Calculated properties

At the ωB97X-D3(BJ) level, gaseous NiMe2(tmeda) (name: dimethyl(tetramethylethylenediamine)nickel) shows a Ni-C distance (center to ligand) of 1.918 Å, a Ni-N distance (center to ligand) of 2.087 Å, a C-Ni-C angle of 87 degrees, a smallest C-Ni-N angle of 94 degrees, a largest C-Ni-N angle of 178 degrees and a N-Ni-N angle of 85 degrees.